{"formula": "melt-quenched amorphous InGaZnO4 (quench rate 3 K/ps)", "case": "Zn atom (bonded to 4 O; 3.84 Å from the defect) at an O vacancy (charge 0; the missing O was bonded to 3 Ga; nearest metals Ga at 1.7 Å, Ga at 1.9 Å, Ga at 2.4 Å, Ga at 2.8 Å and Zn at 3.3 Å)", "xc": "LAK on r2SCAN geometries", "remark": "such values missed their lab check; a learned potential made the glass", "⁶⁷Zn quadrupole coupling constant (C_Q) [MHz]": -14.5}
{"formula": "the reaction Zn(C2H5)2(g) + MoO2Cl2(g) → Mo(s) + ZnCl2(g) + C2H6(g) + 2 CO(g) + 2 H2(g)", "xc": "optB88-vdW//rev-vdW-DF2", "remark": "this method missed its lab check, putting depositions too far uphill", "reaction energy (electronic) [eV]": 2.24, "free energy of reaction, ΔGr, at 200 °C and a partial pressure of 1 bar for each gas [eV]": -0.64, "free energy of reaction, ΔGr, at 300 °C and a partial pressure of 1 bar for each gas [eV]": -1.15, "free energy of reaction, ΔGr, at 400 °C and a partial pressure of 1 bar for each gas [eV]": -1.65}
{"formula": "non-crystalline In–Ga–Zn oxide with [In]:[Ga]:[Zn] = 1:1:2", "case": "Zn atom (bonded to 4 O; to 5 O without the defect; 2.04 Å from the defect) at an O vacancy (charge +2; the missing O was bonded to 1 In and 3 Zn; nearest metals Zn at 2.0 Å, Zn at 2.0 Å, Zn at 2.3 Å, In at 2.4 Å and In at 3.3 Å)", "xc": "LAK on r2SCAN geometries", "remark": "such values missed their lab check; a learned potential made the glass; includes a lasting rearrangement of the glass", "⁶⁷Zn quadrupole coupling constant (C_Q) [MHz]": 31.1}
{"formula": "amorphous InGaO_x (In/Ga = 1/2)", "case": "O atom (bonded to 4 Ga at 1.88 to 2.07 Å), defect-free, quenched sample 2", "xc": "HSE06 on r2SCAN geometries", "remark": "such values missed their lab check; a learned potential made the glass", "oxygen-17 quadrupolar coupling C_Q [MHz]": 2.01}
{"formula": "amorphous HfO2 with 6.7 OH per nm²", "case": "tetrakis(ethylmethylamido)hafnium adsorbed on a full inhibitor layer of acetylacetone (enol) (bound by Hacac + OH* → C5H7O2* + H2O; 3.3 per nm²), less one molecule per cell,, 1.19 nm² cell", "xc": "HSE06-D3(BJ)//r2SCAN+rVV10", "remark": "not checked against measurements; crowded by its periodic images; one patch of a glass that a learned potential made", "molecular E_ads, negative for exothermic adsorption [eV]": -1.03}
{"formula": "amorphous In-Ga-Zn oxide (In:Ga:Zn = 3:1:2)", "case": "Zn atom (bonded to 5 O; to 6 O without the defect; 2.54 Å from the defect) at an O vacancy (charge +2; the missing O was bonded to 1 In and 3 Zn; nearest metals Zn at 2.2 Å, In at 2.3 Å, Zn at 2.5 Å, Zn at 2.5 Å and Zn at 3.4 Å)", "xc": "r2SCAN", "remark": "not checked against measurements; a learned potential made the glass; without the cell's charged background, about 0.2 eV higher per unit of positive charge; with the core hole its sign may differ", "initial-state zinc 1s core-electron binding energy minus its mean value in the film without defects [eV]": 0.08, "change in the atom's initial-state Zn 1s binding energy on introducing the defect [eV]": 0.42}
{"formula": "gas-phase dissociative electron attachment e⁻ + Zn(OH)(hfac) → Zn(OH)⁻ + hfac", "case": "hfac: hexafluoroacetylacetonato", "xc": "PBE0-D3(BJ)//ωB97X-D3(BJ)", "remark": "not checked against measurements", "thermodynamic energy threshold E_thr at 0 K [eV]": 2.71}
{"formula": "boron-doped 4H-SiC (P6_3mc) containing 1.0×10²¹ cm⁻³ of substitutional B_Si (2.08% of that sublattice)", "case": "periodic array of neutral dopants, site beside 4 C (hexagonal), at the undoped r2SCAN lattice, site symmetry 3m, no spin-orbit coupling", "xc": "HSE06 on r2SCAN geometries", "remark": "this method missed its lab check; another form is close in energy, and other methods may prefer it", "theoretical Eg(doped) − Eg(undoped), taken between host-like band edges [eV]": -0.082}
{"formula": "bare Re(0001)", "xc": "r2SCAN+rVV10", "electron work function [eV]": 5.11}
{"formula": "gas-phase reaction Zr(nPr)4 → ZrH(nPr)3 + propene", "xc": "ωB97M(2)//ωB97M-V", "remark": "not checked against measurements; the saddle lies below the separated products", "ΔH‡_298K for a single step [kJ/mol]": 87.4}
{"formula": "amorphous Al2O3 with 7.2 OH per nm²", "case": "MoO2Cl2 adsorbed on a full inhibitor layer of CF3C2H4SH (bound by CF3C2H4SH + OH* → C3H4SF3* + H2O; 2.7 per nm²), 1.11 nm² cell", "xc": "optB88-vdW//r2SCAN+rVV10", "remark": "not checked against measurements; one patch of a glass that a learned potential made; the slab has a lower form", "molecular E_ads, negative for exothermic adsorption [eV]": -1.43}
{"formula": "amorphous SiO2", "case": "reaction Si-O + NH3 → Si-NH2 + H-O of one molecule with one Si-O bond, mean over 3 typical bonds", "xc": "rev-vdW-DF2 on r2SCAN+rVV10 geometries", "remark": "the same calculation in r2SCAN+rVV10 missed its lab check on reaction energies; a learned potential made the glass", "reaction energy relative to the gas-phase molecule and the pristine glass (negative = exothermic) [eV]": 0.94}
{"formula": "gas-phase dissociation BCl3(OMe2) → BCl2(OMe2) + Cl", "xc": "PBE0-D3(BJ)//ωB97X-D3(BJ)", "remark": "not checked against measurements", "bond dissociation energy at 0 K [eV]": 4.83}
{"formula": "bare Ru(0001)", "case": "tricarbonyl(trimethylenemethane)ruthenium adsorbed on a full inhibitor layer of HCOOH (bound by HCOOH → CHO2* + ½ H2; 7.6 per nm²), 1.57 nm² cell, gas at 10 Pa", "xc": "transition-state theory on r2SCAN+rVV10", "remark": "not checked against measurements; with estimated vibrations", "log10 θ_mol,eq (fractional, non-reactive) at 250 °C": -8.6}
{"formula": "monoclinic P21/c Hf0.5Zr0.5O2 with 3.12% cation-site Ba doping and 1.56% of O sites vacant for charge compensation", "case": "stress-free, one quasi-random Zr16Hf15BaO63 cell", "xc": "LDA", "remark": "not checked against measurements", "energy referenced to the polar Pca21 structure [meV per formula unit]": -27.3}
{"formula": "a Si dangling bond (backed by three N) near the interface of Si3N4 on the polar faces of Al0.25Ga0.75N", "case": "5.1 Å into the amorphous Si3N4 from interface 2, the N face, (000-1), of Al0.25Ga0.75N against Si3N4, total charge 0, reaction: Si-H + H′2 → Si-H′ + HH′", "xc": "HISS + transition-state theory with a kT/h prefactor", "remark": "one path at one site in one model; not checked against measurements", "log10 of the forward rate constant (s⁻¹) from the ZPE-corrected barrier at 125 °C": -18.9, "log10 of the forward rate constant (s⁻¹) from the ZPE-corrected barrier at 400 °C": -5.7}
{"formula": "Mo(NH3)F(ad) → Mo(NH2)(HF)(ad) step on the Mo/N termination of β-Mo2N(001)", "xc": "r2SCAN+rVV10//rev-vdW-DF2", "remark": "the same calculation in rev-vdW-DF2 missed its lab check; probably too high; no saddle, and the path may rise further", "barrier along the proposed path, relative to the adsorbed reactant [eV]": 1.92}
{"formula": "gas-phase addition MoO2(acac)2 + SiH4 → MoH(O)(SiH3O)(acac)2", "case": "acac: acetylacetonate", "xc": "ωB97X-D3(BJ)", "Hirshfeld charge of Mo in the first reactant [e]": 0.93, "bond distance d(Si–H) (reactant 2, reacting bond) [angstrom]": 1.48, "Si-H Mayer BO (reacting bond, reactant 2)": 0.96, "Hirshfeld charge of the silicon atom in the second reactant [e]": 0.29}
{"formula": "beta-trisilicon tetranitride", "case": "H_i–Ge_Si center, charge 0, spin 1/2, about Cs symmetry, nucleus: Ge with 3 N at 1.85 to 1.88 Å, part of the defect and with the most spin", "xc": "HSE06", "remark": "this charge is never the stable one; the isotropic part lacks core polarization", "⁷³Ge A-tensor principal component with the smallest absolute value [MHz]": -530, "germanium-73 hyperfine tensor eigenvalue with the middle absolute value [MHz]": -530, "germanium-73 hyperfine interaction along the principal axis of strongest coupling [MHz]": -595}
{"formula": "non-crystalline In–Ga–Zn oxide with [In]:[Ga]:[Zn] = 3:1:1", "case": "O atom (bonded to 4 In; 3.44 Å from the defect) at interstitial H (charge -1; as a hydroxyl; nearest metals In at 2.5 Å, In at 2.6 Å, In at 2.7 Å, Zn at 2.8 Å and In at 2.8 Å)", "xc": "r2SCAN", "remark": "such values missed their lab check; a learned potential made the glass; metals trap two of the electrons, and in HSE06 such forms are almost never as stable as charge +1; includes a lasting rearrangement of the glass", "oxygen-17 quadrupolar coupling C_Q [MHz]": 3.30, "EFG asymmetry parameter η": 0.09}
{"formula": "gas-phase dissociative ionization e⁻ + AlMe3 → AlMe2 + CH3⁺ + 2 e⁻", "xc": "B2GP-PLYP-D3(BJ)//ωB97X-D3(BJ)", "remark": "not checked against measurements", "thermodynamic energy threshold E_thr at 0 K [eV]": 13.22}
{"formula": "clean (100)-oriented TiN surface", "case": "reaction OctSH → C8H17S* + H* (by S-H scission, with the H going to the surface's N; OctSH = 1-octanethiol), 1.78 nm² cell, gas at 10 Pa", "xc": "transition-state theory on r2SCAN+rVV10", "remark": "this method missed its lab check on sticking probabilities", "log10 of the forward prefactor in s⁻¹ at 250 °C, with the adsorbed state as the initial state": 12.7, "log10[k(250 °C)/s⁻¹] for the adsorbed precursor state reacting": 10.9}
{"formula": "cubic Ag (metallic silver)", "sg": "Fm-3m, No. 225", "case": "interstitial H diffusion, no tunneling", "xc": "r2SCAN + harmonic transition-state theory", "remark": "this method missed its lab check on activation energies", "deuterium-to-hydrogen diffusivity ratio at 100 °C": 1.13, "deuterium-to-hydrogen diffusivity ratio at 400 °C": 0.83, "deuterium-to-hydrogen diffusivity ratio at 800 °C": 0.75}
{"formula": "AlH(CH3)2Cl* + RhCl2* → AlH(CH3)Cl* + Rh(CH3)Cl2* on RhAl(110) (Al/Rh termination)", "xc": "harmonic transition-state theory on RPBE//rev-vdW-DF2", "remark": "a bond is so stretched that an adsorbate may be little more than its pieces; the barrier may be far too high, as the path may not begin at the reactant's lowest pose", "log10 k_fwd (s⁻¹ per site, unit coverages) at 200 °C": -1.2, "log10 k_fwd (s⁻¹ per site, unit coverages) at 300 °C": 1.2, "log10 k_fwd (s⁻¹ per site, unit coverages) at 400 °C": 2.9}
{"formula": "c-elemental silicon", "case": "Zn_i defect, charge +1, spin 1/2, about Td symmetry, nucleus: Si with 4 Si at 2.36 to 2.42 Å and 1 Zn at 2.47 Å, 2.47 Å from the atom with the most spin, mean of 4 alike", "xc": "HSE06", "remark": "probably depends on the cell's size", "N↑ − N↓ in the atom's Voronoi cell [electrons]": 0.024, "s-projected spin magnetization within the atom's PAW sphere [electrons]": 0.006, "Np↑ − Np↓ in the atom's PAW sphere [electrons]": -0.003, "integrated d spin density inside the atomic PAW sphere [electrons]": 0.007}
{"formula": "gaseous [AlH3]2", "case": "name: aluminium trihydride dimer", "xc": "binary-encounter-Bethe (BEB) theory on Hartree-Fock orbitals with an ωB97M-V threshold", "remark": "not checked against measurements", "maximum total electron ionization cross section σ_max [Å²]": 8.44, "electron ionization (EI) cross-section peak energy [eV]": 56}
{"formula": "a (111) superlattice of perovskite SrTiO3 and CaHfO3", "case": "2 and 2 cation planes in turn, stress-free, space group R3, pseudocubic axes a ≤ b ≤ c, single domain at 0 K and fixed strain", "xc": "LDA", "remark": "the same calculation in r2SCAN+rVV10 missed its lab check; the cell is polar, so this may be a frozen ferroelectric's response; omits the quantum motion that keeps real SrTiO3 non-polar", "relative permittivity perpendicular to the layers, evaluated between ±1 MV/cm": 33.9, "polarization induced by 1 MV/cm (normal to the layers, in the stiffer sense) [μC/cm²]": 2.80, "energy density stored at 1 MV/cm (normal to the layers, in the stiffer sense) [J/cm³]": 1.38, "polarization induced by 1 MV/cm (normal to the layers, in the softer sense) [μC/cm²]": 3.02, "energy density stored at 1 MV/cm (normal to the layers, in the softer sense) [J/cm³]": 1.52}
{"formula": "lanthanum-doped wurtzite Zn0.67Mg0.33O (12.5% of the cation sites) with 6.25% compensating cation vacancies", "case": "stress-free, one quasi-random Zn23Mg16La6O48 cell", "xc": "r2SCAN", "remark": "not checked against measurements", "static dielectric constant perpendicular to c at fixed strain": 10.17, "c-axis static dielectric constant, strain-clamped": 12.54}
{"formula": "trigonal Ni2Al3", "sg": "P-3m1, No. 164", "case": "Co_i defect", "xc": "PBEsol + defect scattering theory", "remark": "not checked against measurements; it's magnetic in only some functionals", "direction-averaged residual resistivity per atomic percent in the dilute limit [μΩ cm per at.%]": 14.2}
{"formula": "cubic Cu (copper)", "sg": "Fm-3m, No. 225", "case": "H-H pair (interstitial H), 108-site supercell, 4.38 Å apart, sharing no host neighbours, each H beside 6 Cu", "xc": "RPBE on rescaled r2SCAN geometries", "remark": "not checked against measurements", "pair binding energy (positive when binding is favorable) [eV]": 0.006}
{"formula": "cubic Al (aluminium)", "sg": "Fm-3m, No. 225", "case": "B_i defect, under 1 bar each of B2H6 and H2, if no compound forms", "xc": "r2SCAN+rVV10 on rescaled r2SCAN geometries", "remark": "the same calculation in r2SCAN missed its lab check on heats of solution", "log₁₀ solubility of B (B/host atomic ratio) at 100 °C": -13.3, "log₁₀ solubility of B (B/host atomic ratio) at 400 °C": -5.1}
{"formula": "(2,4-dimethylpentadienyl)(ethylcyclopentadienyl)ruthenium adsorbed on bare Co(0001)", "case": "coverage 0.68 per nm², intact", "xc": "r2SCAN+rVV10", "remark": "partly dissociated, with a bond stretched by over 18%; at best metastable, as a reacted form is lower in r2SCAN+rVV10", "surface distortion energy [eV]": 0.41, "energy cost of distorting the adsorbate from its free geometry to its adsorbed geometry [eV]": 6.57, "interaction energy between the distorted adsorbate and distorted surface [eV]": -9.04, "nonlocal dispersion component of E_ads [eV]": -1.34}